Simulation summary

According to PBEsol+SOC, PtFe2 in Cmmm (lattice fixed to that of Fe2Co) has an electronic DOS in a window of about ±0.2 eV centered on the Fermi energy of 1.175 states/eV per atom, a largest atomic spin magnetic moment of 2.341 Bohr magnetons and a largest magnitude of the atomic orbital moment μ_L of 0.067 Bohr magnetons.
According to r²SCAN+D3(BJ), Pt3Se4Te2 in P3m1 (P = 2 GPa) has an electronic DOS in a window of about ±0.2 eV centered on the Fermi energy of 0.293 states/eV per atom.
According to LDA (VWN), ScTaB4 in P6/mmm (on the lattice of ScVB4) has an electronic DOS in a window of about ±0.2 eV centered on the Fermi energy of 0.143 states/eV per atom.
According to HSE, B19 PtV (uniaxial [010] strain of +0.8%) has an electronic DOS in a window of about ±0.2 eV centered on the Fermi energy of 0.756 states/eV per atom, a mean Fermi velocity ⟨v_F⟩ of 4.102 10⁵ m/s, an E_strain of 1.328 meV per atom and a uniaxial tensile stress (negative in compression) of 3.852 GPa.
At the GGA-PBEsol level, GaIn2Zr in I4/mmm shows an electronic DOS in a window of about ±0.2 eV centered on the Fermi energy of 0.299 states/eV per atom and a mean Fermi velocity ⟨v_F⟩ of 7.256 10⁵ m/s.
At the GGA-PBEsol level, rutile MoO2 in P4_2/mnm shows an electronic DOS in a window of about ±0.2 eV centered on the Fermi energy of 0.546 states/eV per atom, a spin polarization P close to the Fermi level of 36.64 % and a largest atomic spin magnetic moment of 1.197 Bohr magnetons.
According to LDA, AgAuYMg in F-43m has an electronic DOS in a window of about ±0.2 eV centered on the Fermi energy of 0.609 states/eV per atom, a mean Fermi velocity ⟨v_F⟩ of 5.973 10⁵ m/s, a G_H of 20.73 GPa, a Young's modulus (Voigt–Reuss–Hill average) of 57.95 GPa, an elastic constant C11 of 120.1 GPa and an elastic constant C12 of 82.05 GPa.
According to BEEF-vdW, Ru3Al5 in Amm2 has an electronic DOS in a window of about ±0.2 eV centered on the Fermi energy of 0.728 states/eV per atom.
At the GGA-PBEsol level, Ni2Co5Mn in I4/mmm (lattice fixed to that of MnCo5Pt2) shows an electronic DOS in a window of about ±0.2 eV centered on the Fermi energy of 1.140 states/eV per atom, a spin polarization P close to the Fermi level of -56.77 % and a largest atomic spin magnetic moment of 3.089 Bohr magnetons.
At the r²SCAN level, In2NSb in Pmc21 shows an electronic DOS in a window of about ±0.2 eV centered on the Fermi energy of 0.188 states/eV per atom.
At the r²SCAN level, Sn3Si6C in Imm2 ((001) plane strained biaxially by +1%) shows an electronic DOS in a window of about ±0.2 eV centered on the Fermi energy of 0.133 states/eV per atom, an E_strain of 1.943 meV per atom and a mean biaxial stress (tension positive) of 1.367 GPa.
At the GGA-PBEsol level, Mn5Ge in Cmmm (remark: doubtful) shows an electronic DOS in a window of about ±0.2 eV centered on the Fermi energy of 1.103 states/eV per atom, a spin polarization P close to the Fermi level of 8.85 %, a G_H of 91.22 GPa, a Young's modulus (Voigt–Reuss–Hill average) of 239.1 GPa, a largest atomic spin magnetic moment of 2.489 Bohr magnetons and a Poisson's ratio (Hill) of 0.311.
According to r²SCAN, Ni2LaSbAs in Cmcm has an electronic DOS in a window of about ±0.2 eV centered on the Fermi energy of 0.415 states/eV per atom.
At the HSE03 level, L12 Al3Ti in Pm-3m (+1% biaxial strain in (001), no Poisson relaxation) shows an electronic DOS in a window of about ±0.2 eV centered on the Fermi energy of 0.530 states/eV per atom, a mean Fermi velocity ⟨v_F⟩ of 5.541 10⁵ m/s, an E_strain of 2.458 meV per atom and a mean biaxial stress (tension positive) of 2.549 GPa.
According to GGA-PBEsol, Y2CuZn in P4/mmm has an electronic DOS in a window of about ±0.2 eV centered on the Fermi energy of 0.913 states/eV per atom, a mean Fermi velocity ⟨v_F⟩ of 3.045 10⁵ m/s, a G_H of 35.57 GPa, a Young's modulus (Voigt–Reuss–Hill average) of 91.60 GPa, an elastic constant C11 of 110.7 GPa and an elastic constant C12 of 53.07 GPa.
According to HSE, fluorite-type CoSi2 in Fm-3m ((001) plane strained biaxially by -1%) has an electronic DOS in a window of about ±0.2 eV centered on the Fermi energy of 0.257 states/eV per atom, a mean Fermi velocity ⟨v_F⟩ of 9.796 10⁵ m/s, an E_strain of 1.541 meV per atom and a mean biaxial stress (tension positive) of -2.174 GPa.